Calculations on alpha-cristobalite SiO2 in P41212 (-1.2% uniaxial strain along [100]) with r2SCAN meta-GGA yield an electron band mass of 0.53 mₑ. When SiO2 (amorphous) is measured, the electron mass is 0.5 m_e (film, tunnelling effective mass, thermally grown thin oxide, Fowler-Nordheim tunnelling).
Calculations on monoclinic ordered Sb2S1.5Se1.5 in #6 (+2.4% equibiaxial strain in (001)) with PBE+D3(BJ) yield an electron band mass of 0.32 mₑ.
Calculations on tetragonal lead zirconate titanate 50/50 in #123 with DFT (PBE) (remark: doubtful) yield an electron band mass of 0.76 mₑ.
Calculations on hexagonal AlInO3 in #194 with r²SCAN+rVV10 yield an electron band mass of 0.29 mₑ.
With GLLB-SC, we obtain for zinc-blende GeC in F-43m an electron band mass of 0.33 mₑ.
Calculations on LuY2O4Cl in P4/mmm (at 3 GPa) with DFT (PBE) yield an electron band mass of 0.52 mₑ.
With DFT (PBE), we obtain for orthorhombic Ba3F10Hf in #47 (remark: doubtful) an electron band mass of 8.49 mₑ.
With DFT (PBEsol), we obtain for monoclinic GeHfO6Si in #3 an electron band mass of 0.64 mₑ.
With DFT-LDA, we obtain for hexagonal ordered W0.5Mo0.5S2 in #187 an electron band mass of 0.53 mₑ.
Calculations on rhombohedral O12Pb3Si3W in #146 with DFT (PBEsol) yield an electron band mass of 3.48 mₑ.
Calculations on tetragonal aluminum orthophosphate in #82 with DFT-LDA yield an electron band mass of 0.57 mₑ.
With DFT (PBE), we obtain for cubic CdIn4O8Zn in #216 an electron band mass of 0.18 mₑ.